Calculated properties

Calculations on tetragonal Sr4Fe3ZrO12 in P4/mbm with r2SCAN+U yield a formation energy of -2.58 eV/atom. With DFT-r2SCAN, we obtain for orthorhombic FeCo2B3 in Pnma a density of 7.39 g/cm³, an energy above competing phases of 43 meV/atom, a cohesive energy of 5.69 eV/atom and a states at Fermi level of 0.33 per eV per atom. With DFT-PBE, we obtain for NbBO4 in I41/amd a formation energy of -2.55 eV/atom. With DFT-PBE, we obtain for tetragonal Bi2GeO4F2 in I4/mmm a density of 8.72 g/cm³, an energy above competing phases of 187 meV/atom and a cohesive energy of 4.18 eV/atom. Calculations on tetragonal SrCe4O9 in I-4 with DFT-r2SCAN yield a formation energy of -3.57 eV/atom. With r2SCAN+rVV10, we obtain for trigonal KCo2ScS4 in P-3m1 a magnetic moment of 0.00 μB/atom. With DFT-r2SCAN, we obtain for monoclinic Li5ReO6 in C2/m a bulk modulus of 94 GPa. With r2SCAN+U, we obtain for rhombohedral MnMo2O7 in R-3 a largest atomic moment of 4.19 μB, a magnetisation of 0.00 T and a lead of parallel spins over the best other order of -3 meV per magnetic atom. With DFT-r2SCAN, we obtain for hexagonal WRe3N in P6_3mc a shear modulus of 177 GPa and a Young's modulus of 461 GPa. Calculations on monoclinic C2N4S2 in P2_1/c with r2SCAN+D4 yield a formation energy of 0.37 eV/atom. Calculations on SrB4O7 in Cm with DFT-r2SCAN yield a density of 3.77 g/cm³, an energy above competing phases of 138 meV/atom and a cohesive energy of 6.56 eV/atom. In experiments on SrB4O7 (Pmn21), the density is 4 g/cm³. With r2SCAN+U+rVV10, we obtain for Mn2FeCl6 in C2/m a magnetic moment of 0.00 μB/atom. Calculations on orthorhombic Cs2Te5 in Cmcm with DFT-HSE06 yield a computed least direct gap of 1.07 eV, a computed band gap with spin-orbit coupling of 0.97 eV and a density of 4.91 g/cm³. With DFT-r2SCAN, we obtain for orthorhombic Rb2CrSiTe4 in I222 a volume of 35.2 Å³/atom. With r2SCAN+rVV10, we obtain for monoclinic BaSrSnS4 in P2_1/m a magnetic moment of 0.00 μB/atom. Calculations on hexagonal Ba5Rh5Sn in P-6m2 with DFT-r2SCAN yield a magnetic moment of 0.26 μB/atom. With DFT-HSE06, we obtain for orthorhombic RbK2GaBi2 in Ibam a computed band gap of 0.45 eV. Calculations on monoclinic SrNi2(PO4)2·2H2O in C2/m with r2SCAN+U yield a computed band gap of 4.25 eV. Calculations on tetragonal BaZn2P2 in I4/mmm with DFT-HSE06 yield a computed band gap of 0.49 eV. Calculations on hexagonal NbB3 in P6_3/mmc with DFT-r2SCAN yield a formation energy of -0.44 eV/atom. With DFT-HSE06, we obtain for monoclinic Li3Ni2RuO6 in C2/m a magnetisation of 0.00 T. Calculations on LiMn2AgAs2 in P4/nmm with DFT-HSE06 yield a formation energy of -0.51 eV/atom. Calculations on cubic RbTlTe in P2_13 with r2SCAN+rVV10 yield a bulk modulus of 15 GPa. Calculations on tetragonal MnCoB in P4/mbm (non-spin-polarized) with DFT-r2SCAN yield a density of 8.18 g/cm³, a cohesive energy of 4.77 eV/atom and a states at Fermi level of 1.18 per eV per atom.